Simulation summary

With r²SCAN, we obtain for Ni5Cu2Au2 (space group #71) a magnetization M of 0.31 μB/atom.
With GGA-PBEsol, we obtain for MgRh4CoGa2 (space group #123) (+1.2% shear, axes [001] and [110]) a magnetization M of 0.39 μB/atom.
With GGA-PBEsol, we obtain for BaLaFeTaO6 (space group I-4) a magnetization M of 0.40 μB/atom.
With GGA-PBEsol, we obtain for CoZn3 (space group I4/mmm) (on the lattice of CoNi3) a magnetization M of 0.00 μB/atom.
Calculations on TiMnCo6 (space group #123) with GGA-PBEsol yield a magnetization M of 0.01 μB/atom.
With HSE, we obtain for CaFeIrGe2 (space group #22) (ordered I-4m2 structure) a magnetization M of 0.64 μB/atom.
With GGA-PBEsol, we obtain for WCrSi3C5 (space group #156) a magnetization M of 0.14 μB/atom.
Calculations on CoRuAgCu (space group #25) with r²SCAN yield a magnetization M of 0.78 μB/atom.
Calculations on Ag2Sb2MnSe6 (space group #12) with EV93 yield a magnetization M of 0.36 μB/atom.
With HSE, we obtain for Cd4Mn6TeS3Se6 (space group Pm) (on the lattice of Cd4Zn6TeS3Se6) a magnetization M of 1.50 μB/atom.
Calculations on Mn3Ge (space group P63/mmc) (+2.4% uniaxial strain along [1-100], other dimensions held) with GGA-PBEsol yield a magnetization M of 1.15 μB/atom. When unstrained Mn3Ge (D0_22, I4/mmm) is measured, the saturation moment per atom is 0.23 μB (298 K, composition Mn3.4Ge).
With r²SCAN, we obtain for Fe4CoNi2 (space group Fmm2) (+2% biaxial strain in the (001) plane) a magnetization M of 2.02 μB/atom.